HSE06 at r²SCAN's lattice gives the (Mg_Ga–N_P) defect complex in GaP (q = -1, C3v) a N–Ga separation averaged over 3 neighbours of the defect's nitrogen atom (64-site supercell, single-k-point sampling) of 2.005 Å and a length of the Mg–N bond at the defect center in a supercell of 64 lattice sites with single-k-point sampling of 2.115 Å.